DFT (r2SCAN) predicts that Ba2MgCd4Al3 (P-4m2) has a mass per unit volume of 5.178 g/cm³, a mean nearest-neighbour distance of 2.979 angstrom, a cell length a of 4.714 angstrom, a length of lattice vector c of 11.97 angstrom and an average of the 4 shortest interatomic distances from the Mg site of 2.868 angstrom.
SevenNet-l3i5 (machine-learned potential) gives Mn3CP (Cmcm) (remark: doubtful: it relaxed to a cell whose proportions differ from the given one's by over 8%) a shear modulus (VRH average) of 58.34 GPa, a Young's modulus E in the Hill approximation of 160.0 GPa, a Poisson's ratio (Voigt–Reuss–Hill average) of 0.371, a longitudinal acoustic velocity (polycrystalline average) of 6.500 km/s, an isotropic aggregate V_S of 2.943 km/s and a Debye characteristic temperature from elastic data of 454.9 K.
rSCAN predicts that ordered Hf0.75Ti0.25O2 (R-3m) (P = 16 GPa) has a hole effective mass (harmonic mean over directions) of 0.748 m0.
HISS gives Pt7Co (Fm-3m) a computed band-gap energy of 0.00 eV.